DFT results

Calculations on Cl6MgTi [R-3, No. 148] with WC yield a volume per atom of 21.8 Å³ per atom. Calculations on CoLaZn3 [Pm-3m, No. 221] (15 GPa) with PBEsol+DMFT yield a largest long-lived d-shell local moment in the paramagnetic state of 0.217 μB, a largest instantaneous d-electron local moment of 1.272 μB and a quasiparticle mass renormalisation of 1.220. With PBEsol, we obtain for Cu2Ge [Fm-3m, No. 225] a volume per atom of 14.5 Å³ per atom. Calculations on AgAl3P2Se2 [P-4m2] with PET-OMat-S (machine-learned potential) yield an incompressibility of 64 GPa.